DFT results

compound; space group; case; method; remark; result
P42/nmc-phase ZrO2 whose cation sites are 6.25% Y and whose O sites are 1.56% vacant, the vacancies compensating the dopant; -; epitaxially strained to the (001) plane of the polar phase at 0% biaxial strain, in its own lowest-energy orientation, single Zr30Y2O63 SQS; PBEsol; not checked against measurements; computed band gap (counting any defect levels) 4.03 eV
clean β-Ga2O3(010) surface; -; "O atom (in C2H3O2; bonded to C, and to Ga of the surface; one of 2 alike) of reacted acetic acid (split into C2H3O2 (on Ga) and H (on O)), surface concentration Γ = 0.73 nm⁻²"; r2SCAN+rVV10; "the surface is metastable, as it has a lower form; other products may be lower"; "bond length O-C 1.26 Å; bond length O-Ga (to the surface) 1.92 Å; height above the adsorbate-free surface's top heavy atom 1.6 Å"
Al2O3/Ga-terminated GaSb(001); -; "Sb atom (bonded to 4 Ga at 2.63 to 2.67 Å; 8.1 Å into the GaSb from the interface) in a stack"; r2SCAN ΔSCF on HSE06 geometries; "atoms' shifts narrowly missed their lab check; one small model of the interface"; core-level Sb 3d binding-energy shift (relative to the mean line inside the GaSb) 0.01 eV
the aqueous cleavage of the Mo-O bond of MoO2(OH)-OMoO2OH (a cluster model of MoO3) by HO2⁻ (keeping its O-O bond); -; 3 further explicit waters, etchant at 1 mol/L, a path on which the metal first binds the new group; PBE0-D3(BJ)/SMD//B3LYP-D4; "this method missed its lab check; includes the metal's uptake of water; the metal may hold too few waters; forms with a further bridge, which can be much lower, were left out"; "Gibbs energy of the reactant complex relative to the separated reactants (25 °C) -99.1 kJ/mol; Gibbs energy of the first intermediate relative to the separated reactants (with the bond whole and a new group other than water on the metal, 25 °C) -81.2 kJ/mol; Gibbs energy of the second transition state relative to the separated reactants (H transfer, 25 °C) -69.5 kJ/mol; Gibbs energy of the second intermediate relative to the separated reactants (with the bond whole and a new group other than water on the metal, 25 °C) -117.2 kJ/mol; Gibbs energy of the product complex relative to the separated reactants (25 °C) -89.9 kJ/mol"
reaction NO* → N* + O* on Sc/Si-terminated ScSi(010) (axes c < a < b); -; -; harmonic transition-state theory on optB88-vdW//rev-vdW-DF2; "the same calculation in rev-vdW-DF2 missed its lab check on barriers; the program warned about an electronic state"; log10 of the backward rate constant in s⁻¹ (300 °C, per site at unit coverages) -7.7
the Σ9 (110) twist grain boundary in bcc Ta; -; -; PBEsol; the same calculation in r2SCAN missed its lab check; grain boundary energy 0.602 J/m²
wurtzite-type Al0.67Sc0.33N(0001) capacitor with Si-terminated CoSi2(111) electrodes at zero bias; -; 8 cation planes thick, ordered alloy with zigzag chains of the rarer cation, fluorite-type CoSi2 strained to fit the film, abrupt single-domain model; LDA on r2SCAN+rVV10 geometries; "the same calculation in r2SCAN+rVV10 missed its lab check; an electrode reconstructed; includes any change in the interface's bonding"; change in the electron barrier on polarization switching (pointing away from the electrode minus toward it) -0.11 eV
Al3 Zr1; I4/mmm, no. 139; Ti incorporated on the Al sublattice (Ti_{Al}), 4e sublattice of Al, Strukturbericht D0_23; LAK + defect scattering theory; not checked against measurements; residual resistivity in the dilute limit (averaged over directions) 23.2 μΩ cm per at.%
Ba1 Os2 P2; I4/mmm, no. 139; at the r2SCAN equilibrium geometry; HSE06; -; "product ρλ of resistivity and mean free path (constant mean free path, along a) 22.0 ×10⁻¹⁶ Ω m²; product ρλ of resistivity and mean free path (constant mean free path, along c) 41.6 ×10⁻¹⁶ Ω m²; product ρλ of resistivity and mean free path (constant mean free path, from the conductivity's mean over directions) 26.1 ×10⁻¹⁶ Ω m²"
reactant complex of the gas-phase reaction Mo(cyclo[CH2CHCHCHCHCHCH])(CO)2 + SiF(OH)(OSiH3)2 → MoH(cyclo[CH2CHCHCHCHCHCH])(OSiF(OSiH3)2)(CO)2; -; "singlet; second reactant: a molecular model of a silanol beside a fluoride; surface modeled: silica"; ωB97X-D3(BJ); -; "entropy at 298 K and 1 bar relative to the separated reactants -223.2 J/(mol K); total Hirshfeld charge on the first reactant's atoms -0.07 e"
interstitial of S within the atomic layer of unsupported monolayer 2H-MoSSe (Janus); -; -; dielectric-dependent range-separated hybrid r2SCAN; -; "most stable charge with Fermi level in mid gap 0.00 e; highest stable charge 2 e; lowest stable charge -1 e"
isolated system of one neutral sulfur atom and one neutral tellurium atom; -; head-on impact, CM-frame energies, lowest electronic state obtained; scalar-relativistic LDA; "not checked against measurements; the basis may hold a barely bound electron too tightly"; distance of closest approach (at 3000 eV) 0.389 Å
the gas-phase silylation Ir(MeCp)(chd) + SiH4 → Ir(SiH3)(chd) + MeCpH; -; MeCpH: 1-methylcyclopentadiene, chd: 1,3-cyclohexadiene; ωB97X-D3(BJ); -; "activation entropy at 298 K and 1 bar (from separated reactants, singlet path) -153.7 J/(mol K); zero-point contribution to the activation enthalpy (from separated reactants, singlet path) 1.9 kJ/mol"
interstitial H near the interface of Si0.75Ge0.25 on Si(001) with the Si0.75Ge0.25 coherently strained; -; 4.1 Å deep in the Si from interface 1, bonds to 2 Si at charge +1 vs. 1 Si at charge -1; TASK; "one site in one model; shallow levels aren't counted; its depth differs with its charge"; "stable charge with the Fermi level at the VBM of Si0.75Ge0.25 1 e; stable charge with the Fermi level at the CBM of Si0.75Ge0.25 -1 e"
Mo; Im-3m, no. 229; freestanding (100) thin film (t = 1.1 nm), slab of 7 atomic layers, ordered H adlayer (10.1 atoms/nm²) on the top surface, 300 K, transport along [001]; r²SCAN; not checked against measurements; "ballistic conductance per width 12.9 G₀/nm; ballistic conductance per cross-sectional area 0.907 ×10¹⁵ S/m²; ratio to the bulk's ballistic conductance per area 0.737; ratio to the bulk's conductivity (at the same constant relaxation time) 0.396"
gaseous VI3; -; name: vanadium triiodide; ωB97M-V//ωB97X-D3(BJ); -; change in the anion's energy on relaxing from the neutral's geometry -0.48 eV